DFT results

r²SCAN+rVV10 predicts that one N2 molecule in amorphous Y2O3 (at one cell's lowest site, centred 1.04 Å from the nearest atom of the undisturbed glass, closest contact N to Y 2.46 Å, at rest) (remark: a learned potential made the glass; bonds of the glass change) has a net molecular charge (Bader) of -0.19 e, a molecular bond length of 1.114 Å, a largest single-atom displacement of the glass network of 1.93 Å and a deformation energy of the glass of 0.20 eV.
r²SCAN+rVV10 gives one H2O molecule in LaAlO3 glass (energetically preferred site in one glass model, centered 2.28 Å from the nearest atom of the unperturbed network, closest approach H–O at 1.51 Å, guest at rest) (remark: a learned potential made the glass; for the intact gas, which may also react with the glass; a structure isn't fully relaxed) a net molecular charge (Bader) of -0.09 e, a largest bond distance within the molecule of 1.022 Å, a largest single-atom displacement of the glass network of 0.22 Å and a deformation energy of the glass of 0.32 eV.